Crystal & Symmetry & Case & Functional & Remark & Result \\
\hline
Al3 Ni2 & No. 164 & random distribution of nickel vacancies, 6.0 per 100 lattice sites, or 15% of the Ni sites & DFT-PBEsol & - & theoretical density 4.50 g/cc; ΔV/V$_0$ vs. the defect-free crystal with equal site count (uncertainty ≥ 0.5 percentage points) -1.0 % \\
isolated neutral F–Se diatomic system & - & lowest electronic state found, spin-unrestricted & scalar-relativistic r2SCAN & - & expectation value of the S² operator with the atoms 1 Å apart 0.76; expectation value of the S² operator with the atoms 1.1 Å apart 0.76; expectation value of the S² operator with the atoms 1.2 Å apart 0.76; expectation value of the S² operator with the atoms 1.3 Å apart 0.76; expectation value of the S² operator with the atoms 1.4 Å apart 0.76; expectation value of the S² operator with the atoms 1.5 Å apart 0.75 \\
gaseous Nb(O)Me⁻ & - & quartet, anion of: methyloxoniobium & B2GP-PLYP-D3(BJ)//ωB97X-D3(BJ) & the doublet is spin-contaminated, so the true gap may differ much; a ground state's spin is unsure & doublet–quartet electronic energy gap (E$_D$ − E$_Q$) -0.01 eV \\
bare monoclinic HfO2(001) & - & C atom (bonded to O and 2 C, and to O of the surface) of intact adsorbed acetylacetone (enol), coverage 0.95 per nm² & r2SCAN ΔSCF on r2SCAN+rVV10 geometries & its lab check passed, but had no case like this; the surface is metastable, as it has a lower form; at best metastable, as a reacted form is lower; a bond of the surface opens & C 1s XPS binding energy referred to the vacuum level of the surface before adsorption and calibrated to a single measured peak 293.58 eV \\
Si at the Σ5 (310)[001] symmetric tilt grain boundary of Rh (fcc) & - & 1.09 solute atoms per nm² & DFT-r2SCAN & this method missed its lab check & impurity segregation energy at its preferred segregation site, relative to its preferred site in bulk rhodium (negative if bound) -0.68 eV \\
vitreous MgSiO$_3$ & - & reaction Si-O + HF → Si-F + H-O of one molecule with one Si-O bond, at one 1.64 Å bond picked for a low transition state, with the attacked Si bonded to 4 O, and the leaving O to 1 Si and 2 Mg at angles of 125° and 141° to the bond & r2SCAN+rVV10 & a learned potential made the glass & calculated band gap E$_g$ at Γ of the pristine host (no molecule present) 4.46 eV \\
WC & P-6m2 & Ni migration by the vacancy mechanism, on W's site, paired with a vacancy of W & RPBE on r2SCAN geometries & not checked against measurements; activation energies built on it missed their lab check & in-plane migration barrier, (001) plane 3.32 eV; E$_m$ (3D), upper bound 4.05 eV; peak energy of the highest impurity–vacancy exchange step, measured from the most strongly bound impurity–vacancy pair 2.06 eV \\
AlMe3 adsorbed on GaN(0001), with H on three in four of the top Ga atoms & - & coverage 0.95 per nm², intact & rev-vdW-DF2//r2SCAN+rVV10 & not checked against measurements; the slab has an unscreened polarization field; counts from the monomer, though the vapour can be largely dimers; a bond of the surface opens & electronic adsorption energy ΔE$_{ads}$, exothermic negative -1.29 eV \\
gaseous RuMeF3 & - & name: trifluoro(methyl)ruthenium & ωB97X-D3(BJ) & a ground state's spin is unsure & Hirshfeld partial charge on ruthenium 0.79 e; total Hirshfeld charge of the methyl group 0.01 e; lowest Hirshfeld partial charge on any F atom -0.27 e; most positive fluorine Hirshfeld atomic charge -0.25 e; Hirshfeld spin on Ru 1.61; Hirshfeld spin on the Me ligand -0.03 \\
an isolated pair of neutral Cl and V atoms & - & lowest electronic state found, head-on collision, by centre-of-mass energy & scalar-relativistic PBE0 & not checked against measurements & minimum interatomic separation R$_{min}$ in a collision at 1 eV 1.627 Å; minimum interatomic separation R$_{min}$ in a collision at 3 eV 1.561 Å; minimum interatomic separation R$_{min}$ in a collision at 10 eV 1.409 Å; minimum interatomic separation R$_{min}$ in a collision at 30 eV 1.195 Å; minimum interatomic separation R$_{min}$ in a collision at 100 eV 0.921 Å; minimum interatomic separation R$_{min}$ in a collision at 300 eV 0.703 Å \\
substitutional Sb at the Cu site 3.5 Å below the Al-terminated θ-CuAl$_2$(001) surface & - & - & rev-vdW-DF2 & - & height of Sb relative to the top atomic plane of the clean surface -3.04 Å; Sb off-centering distance 0.43 Å; shortest Sb–Al distance 2.76 Å; shortest Sb–Cu distance 2.76 Å; Bader charge of the antimony atom -1.32 e; maximum host-atom displacement 0.77 Å \\
a shorted capacitor of wurtzite Al0.67Sc0.33N (0001) between Ti-ended TiN(111) electrodes & - & 8 cation planes thick, ordered alloy with zigzag chains of the rarer cation, rock-salt TiN strained to fit the film, abrupt single-domain model, with 2/3 N added for each outermost cation at its top interface, polarized away from the top interface, planes counted from the interface that the polarization points away from & r2SCAN+rVV10 & not checked against measurements; the electrode is strained by up to 5.6%; an electrode reconstructed & DOS at the Fermi level in cation layer 1 0.0034 per eV per cation; DOS at the Fermi level in cation layer 2 0.00038 per eV per cation; DOS at the Fermi level in cation layer 3 4.2e-05 per eV per cation; DOS at the Fermi level in cation layer 4 5.9e-05 per eV per cation; DOS at the Fermi level in cation layer 5 0.00035 per eV per cation; DOS at the Fermi level in cation layer 6 0.0017 per eV per cation \\
wurtzite-structure GaN containing 16.7 at.% magnesium and 16.7 at.% titanium relative to total cations & - & (0001) film at 0% biaxial strain, one quasi-random Ga32Mg8Ti8N48 cell & r2SCAN+rVV10 & - & volume per cation 23.37 Å3; ratio of lattice constants c/a 1.603; mean wurtzite u value 0.3807; mean biaxial stress (tension positive) 0.0 GPa \\
ionizing electron–Sn(NH$_2$)$_4$ collision in the gas phase that yields the Sn(NH$_2$)$_3$ cation, a neutral NH$_2$ fragment and 2 free electrons & - & - & PBE0-D3(BJ)//ωB97X-D3(BJ) & not checked against measurements; a structure keeps a stray imaginary mode & thermodynamic energy threshold E$_{thr}$ at 0 K 9.58 eV \\
gaseous GeEt2Cl2⁺ & - & doublet, cation of: dichlorodiethylgermane & ωB97X-D3(BJ) & - & θ_Cl-Ge-Cl 112 ° \\
aqueous cleavage of the Si-N bond of Si(OH)3-NHSiH3 (a cluster model of silicon nitride) by acetic acid & - & 3 further explicit waters, etchant at 1 mol/L, associative path & r2SCAN-D4/SMD//B3LYP-D4 & this method missed its lab check; ωB97M-V's Si-N barriers are far below those from measured etch rates & activation free energy at 25 °C (largest rise from the reactants or any earlier minimum) 42.2 kJ mol⁻¹; log₁₀(k$_{TST}$/s⁻¹) per bond (25 °C, [etchant] = 1 M) 5.4 \\
a-In–Ga–Zn–O with cation ratio In:Ga:Zn = 1:1:2 & - & hydroxyl's O at interstitial H (charge +1) & r2SCAN with half a core hole & such values missed their lab check; a learned potential made the glass; some sites include a lasting rearrangement of the glass & mean O K-edge absorption centroid energy of the 4 O atoms bonded to 2 In and 1 Zn (window 528–548 eV, broadening 1 eV, energy scale calibrated to the measured peak of ZnO) 539.74 eV; mean O K-edge absorption centroid energy of the 3 O atoms bonded to 1 In and 2 Zn (window 528–548 eV, broadening 1 eV, energy scale calibrated to the measured peak of ZnO) 539.99 eV; E$_{onset}$(defect) − E$_{onset}$(defect-free) for the O K edge of the same atom, averaged over 16 sites 2.15 eV; O K-edge absorption onset shift relative to the same atom without the defect, minimum over 16 sites 1.71 eV; change in onset energy of an atom's O K-edge absorption on introducing the defect, highest of 16 sites 2.54 eV; variability (1 SD) of the O K-edge absorption threshold shift across 16 sites 0.24 eV \\
amorphous Ga-Zn oxide (Ga:Zn = 1:5) & - & Zn atom (bonded to 4 O; 3.20 Å from the defect) at an O vacancy (charge +2; the missing O was bonded to 1 Ga and 2 Zn; nearest metals Zn at 2.0 Å, Ga at 2.0 Å, Zn at 2.5 Å, Zn at 3.2 Å and Ga at 3.2 Å) & HSE06 on r2SCAN geometries & such values missed their lab check; a learned potential made the glass & ⁶⁷Zn quadrupolar coupling constant C_Q 26.0 MHz \\
the gas-phase reaction Al(MeCp)Cl2 → Al(MeCp)Cl + Cl & - & - & CCSD(T)//PBE0-D3(BJ) & not checked against measurements & reaction enthalpy Δ$_r$H at T = 298 K 469.8 kJ mol⁻¹ \\
non-crystalline In-Zn oxide of metal composition In:Zn = 1:2 & - & In atom (bonded to 6 O at 2.09 to 2.49 Å), defect-free, quenched sample 2 & DFT-r2SCAN & such values missed their lab check, which had only other elements; a learned potential made the glass; the sign means little, as η is near 1 & ¹¹⁵In quadrupolar coupling constant C_Q -153 MHz; asymmetry parameter of the nuclear quadrupole interaction 0.90 \\
a-In–Ga–Zn–O with cation ratio In:Ga:Zn = 2:1:2 & - & In atom (bonded to 6 O; 3.84 Å from the defect) at an O vacancy (charge 0; the missing O was bonded to 3 In and 1 Ga; nearest metals Ga at 1.8 Å, In at 2.0 Å, In at 2.4 Å, In at 2.5 Å and Ga at 3.5 Å) & DFT-r2SCAN & such values missed their lab check, which had only other elements; a learned potential made the glass & ¹¹⁵In quadrupolar coupling constant C_Q -207 MHz; asymmetry parameter of the nuclear quadrupole interaction 0.80 \\
gaseous SbBr3 & - & name: antimony tribromide & binary-encounter-Bethe (BEB) theory on Hartree-Fock orbitals with an ωB97M-V threshold & not checked against measurements & Maxwellian electron-impact ionization rate coefficient at T$_e$ = 2 eV 4.6e-16 m³/s; Maxwellian electron-impact ionization rate coefficient at T$_e$ = 3 eV 4e-15 m³/s; Maxwellian electron-impact ionization rate coefficient at T$_e$ = 5 eV 2.6e-14 m³/s; Maxwellian electron-impact ionization rate coefficient at T$_e$ = 10 eV 1.3e-13 m³/s \\
gaseous Ir(C2H4)⁻ & - & singlet, anion of: (ethylene)iridium & ωB97M-V//ωB97X-D3(BJ) & a ground state's spin is unsure; spin-contaminated & ΔE$_{elec}$(triplet − singlet) 0.13 eV \\
C2* → 2 C* on the Mo(110) surface & - & - & harmonic transition-state theory on optB88-vdW//rev-vdW-DF2 & the same calculation in rev-vdW-DF2 missed its lab check on barriers & base-10 logarithm of the forward reaction rate constant in s⁻¹ at 200 °C -5.2; base-10 logarithm of the forward reaction rate constant in s⁻¹ at 300 °C -1.9; base-10 logarithm of the forward reaction rate constant in s⁻¹ at 400 °C 0.4; log10 of the site-normalized backward rate constant in s⁻¹ at unit coverages, 300 °C -0.6 \\
clean AlN(10-10) & - & reaction InCH3(g) → InCH3* (adsorption of a growth species), 1.23 nm² cell & ωB97M-V//r2SCAN+rVV10 & not checked against measurements & adsorption energy E$_{ad}$ (more negative means stronger binding) -2.08 eV \\
the gas-phase reaction Ti(NMe2)3(OMe) → TiH(NMe2)3 + HCHO & - & - & r2SCAN-D4//PBE0-D3(BJ) & not checked against measurements & reaction enthalpy ΔH$_r$ at T = 298 K 256.5 kJ mol⁻¹ \\
bare Ru(0001) & - & surface Ru atom (bonded to 9 Ru, and to C of the adsorbate; level with the adsorbate-free surface's top heavy atom; one of 3 alike) beside the adsorbed product of the step Pt(MeCp)Me3 → C9H15Pt* + H* (Pt(MeCp)Me3 dissociates at a C-H bond of the ring's methyl), coverage 0.99 per nm² & RPBE ΔSCF on r2SCAN+rVV10 geometries & its lab check passed, but had no case like this; the product may have lower forms & Ru 3d5/2 BE (vs. E$_F$, one-point calibration to experiment) 279.73 eV; E$_B$(Ru 3d5/2) − E$_B$(substrate Ru 3d5/2) -0.27 eV \\
vitreous Zr$_2$Al$_2$O$_7$ & - & reaction Al-O + NH3 → Al-NH2 + H-O of one molecule with one Al-O bond, at one 1.85 Å bond picked as typical, with the attacked Al bonded to 6 O, and the leaving O to 2 Al and 1 Zr at angles of 111° and 114° to the bond & r2SCAN+rVV10 & a learned potential made the glass; the attacked bond doesn't fully break & calculated E$_{LUMO}$ − E$_{HOMO}$ at Γ for the TS cell 4.09 eV; calculated Γ-point electronic gap of the cell in the reaction's final state 4.03 eV \\
bare cobalt(0001) & - & reaction Hf(NMe2)4 → Hf(NMe2)3* + NMe2* (Hf(NMe2)4 = tetrakis(dimethylamido)hafnium) at a full inhibitor layer of ethanol (bound by EtOH → C2H5O* + ½ H2; 5.4 per nm²), less one molecule per cell,, 1.47 nm² cell, gas at 10 Pa & transition-state theory on rev-vdW-DF2//r2SCAN+rVV10 & not checked against measurements; an unconfirmed saddle; the product can fall back, so it assumes a further step that takes 1 s; the reference layer relaxed to a lower form; with estimated vibrations & log10 of the net rate per site in s⁻¹ at 150 °C, ignoring competing reactions -36.4; log10 of the net rate per site in s⁻¹ at 250 °C, ignoring competing reactions -33.0; log10 of the net rate per site in s⁻¹ at 350 °C, ignoring competing reactions -30.6 \\
SiF$_3$SiF$_2$⁺ formation from gas-phase Si$_2$F$_6$ (e⁻ + Si$_2$F$_6$ → SiF$_3$SiF$_2$⁺ + F + 2e⁻) & - & parent molecule: hexafluorodisilane & ωB97M-V//ωB97X-D3(BJ) & not checked against measurements & thermodynamic energy threshold E$_{thr}$ at 0 K 14.94 eV \\
gaseous RuCl(CO)4 & - & name: tetracarbonylchlororuthenium & ωB97X-D3(BJ) & - & largest ∠C–Ru–Cl 164 ° \\
bare CoSi2(111), ending in a Si-Co-Si trilayer & - & C atom (bonded to 3 H and Al; one of 2 alike) of intact adsorbed AlMe3, coverage 0.91 per nm² & PBEsol ΔSCF on r2SCAN+rVV10 geometries & its lab check passed, but had no case like this; at best metastable, as a reacted form is lower & C 1s BE (vs. E$_F$, one-point calibration to experiment) 282.95 eV \\